First-principles data

| formula | symmetry | system | theory | remark | E_surf [J/m²] |
|---|---|---|---|---|---|
| Pt3CuAl6 | P3m1 | (11-20) surface, 6.3 Å film | optB88-vdW | doubtful: it includes the strain energy of another functional's geometry | 1.42 |
| strontium lanthanum cobalt hydride SrLaCoH6 | F-43m | (110)-oriented surface, 7.7 Å film | HISS | doubtful: it includes the strain energy of another functional's geometry | 0.94 |
| magnesium cadmium zinc selenide MgCdZnSe3 | P3m1 | (11-20)-oriented surface, 8.3 Å film | PBEsol | - | 0.38 |
| hafnium niobium carbide Hf2NbC3 | I4/mmm | (001)-oriented surface, 20.4 Å film | HSE06 | doubtful: it includes the strain energy of another functional's geometry | 1.82 |
| zirconium tantalum carbide Zr3Ta2C5 | C2/m | (100)-oriented surface, 18.7 Å film | MACE-MPA-0 (machine-learned potential) | - | 3.64 |
| MgCd2S2Te | P3m1 | (11-20) surface, 4.2 Å film | PET-MAD-S 1.6 (machine-learned potential) | - | 0.31 |
| TiNb7 intermetallic | I4/mmm | (100)-oriented surface, 11.5 Å film | r2SCAN | - | 2.17 |
| IrRhNi2Al4 intermetallic | R-3m | (11-20)-oriented surface, 6.2 Å film | vdW-DF2 | doubtful: it includes the strain energy of another functional's geometry | 0.97 |